Crystal, Symmetry, Case, lab value, Theory, Remark, Electron affinity [eV]
CuI, P3m1, "free-standing 2D crystal, thickness 1 layer", CuI (F-43m): electron affinity 3 eV, DFT-HSE06, -, 2.3
AlAs, -, "(110) surface plane, 8.0 Å thick film", "AlAs (zincblende, F-43m): electron affinity 3.5 eV (298 K)", WC, -, 4.2
cubic RbBH4, F-43m, "(001) surface plane, 13.9 Å thick film", -, DFT-HSE06, -, 0.8
HfTe5, -, "S substituting for Te (next to 2 Hf and 1 Te) in a sheet, 5% S", -, DFT-PBE, "doubtful: the k-points may have missed a band edge, or a crossing of bands", 4.4
Bi2O2Se, I4/mmm, "(101) surface plane, 7.5 Å thick film", -, LAK, -, 2.6
α-CsSO2F, Pnma, "(010) surface, 12.6 Å film", -, DFT-HSE06, -, 1.6
W2SSe3, P2/m, "free-standing 2D crystal, 2L", -, PBE+D3(BJ), -, 3.9
monoclinic ZrO2, P2_1/c, "(010) surface plane, 5.2 Å thick film", ZrO2 (phase not stated): electron affinity 2.5 eV, DFT-r2SCAN, -, 1.3